Crystal; Symmetry; Method; E_form [eV atom⁻¹]; measured
TiV2O4; P-1; r²SCAN+U; -2.6; -
alpha-VO(SO4); P4/n; r²SCAN+U+rVV10; -1.9; VO(SO4) (phase not stated): formation enthalpy = -312.5 kcal/mol (298 K)
V₂Si₂O₇; #2; r²SCAN+U; -2.8; -
Nb₂BS MAX phase; -; DFT-r2SCAN; -1.0; -
AlSiCN; #31; DFT-r2SCAN; -0.9; -
Ti₄CN; #14; DFT-r2SCAN; -1.1; -
SrSc₂F₈; #121; DFT-r2SCAN; -4.2; -
ordered InAs₀.₅P₀.₅; #115; DFT-HSE06; -0.3; -
Sr(OH)₂·H₂O; #26; r²SCAN+rVV10; -1.7; formation enthalpy = -302.3 kcal/mol for Sr(OH)2(H2O) (298 K)
Pr₂Mn₃CoGe₄; #115; DFT-r2SCAN; -0.6; -
Hf6RuSb2; P-62m; DFT-r2SCAN; -0.5; -
ordered Ga₀.₇₅Al₀.₂₅N; #31; DFT-r2SCAN; -0.9; -